DFT results

## second transition state in the aqueous oxidation of the Si-Si bond of SiH2(OH)-SiH3 (a cluster model of silicon) by peracetic acid, 3 further explicit waters, etchant at 1 mol/L, multistep oxidation; at this point: Si-O forms, Si-Si breaks and O-O breaks
ωB97M-V/SMD//B3LYP-D4 results
Wiberg bond index of the Si–Si bond to the leaving group: 0.78
q_IAO(central Si): 0.99 e
q_IAO(leaving Si): 0.31 e